Computed values

We ran GGA-PBE on L11 PtCu (R-3m) (+2% uniaxial strain along [0001], other dimensions held) and found that its DOS near EF (about ±0.2 eV) is 0.435 states/eV per atom, its Fermi velocity averaged over the Fermi surface is 7.400 10⁵ m/s, its strain energy Es is 4.734 meV per atom and its uniaxial stress σ (positive in tension) is 5.636 GPa.
We ran GGA-PBE on SnSSe (P-6m2) and found that its DOS near EF (about ±0.2 eV) is 0.419 states/eV per atom.